Compound, Space group, Method, Result
TiTaOs2, P4/mmm, DFT-PBE, density ρ 16.32 g/cm^3; energy above the convex hull of competing phases 10 meV atom⁻¹; crystal binding energy relative to isolated atoms 8.03 eV atom⁻¹; DOS at EF 0.64 per eV per atom
CeNi5SnSi2, Cmcm, DFT-r2SCAN, density ρ 7.52 g/cm^3; crystal binding energy relative to isolated atoms 4.98 eV atom⁻¹; DOS at EF 0.53 per eV per atom